First-principles data

When the surface step Al(Me-amd)I2* → AlI2* + Me-amd* on the Al/Ni-terminated NiAl(110) surface (Me-amd: N,N'-dimethylacetamidinate) is calculated with RPBE//rev-vdW-DF2 (remark: this method puts whole depositions too far uphill), the reaction energy with each species adsorbed separately is -0.06 eV.

We ran r2SCAN+rVV10 on a proton bound to O at the 180° domain wall on (010) in polar orthorhombic (Pca21) Hf0.5Zr0.5O2 (with the tetragonal pattern kept and the polar layers in register, cations ordered in planes that alternate along c, charge +1, defect at (0.25, 0.75, 0.25) of the non-polar parent's cell, 3-fold O site, one defect per 53 Å² of wall) (remark: not checked against measurements; the proton changes its anion as the wall passes; uncorrected for its images' field, which can attract the wall) and found that its absolute energy difference between the two domains is 0.025 eV.

We ran RPBE on a regular Si–Si linkage near the (001) Si/SiO2 interface (model #2) (1.9 Å into the Si from interface 1, total charge 0, reaction: Si-Si + H2 → Si-H + H-Si) (remark: one path at one site in one model; not checked against measurements) and found that its initial-state energy relative to the isolated neutral site and gas-phase H2 is 0.40 eV, its relative energy of the transition state (zero: separated neutral site and H2 gas molecule) is 2.21 eV and its ΔE_FS vs. neutral site + H2(g) is 0.52 eV.

When a neutral Ru vacancy in RuO2 [P42/mnm] (removed Ru referred to the pure element) is calculated with r2SCAN+rVV10 on rescaled r2SCAN geometries (remark: not checked against measurements; run without spin, though r2SCAN would give the crystal moments), the formation energy E_f is 3.97 eV.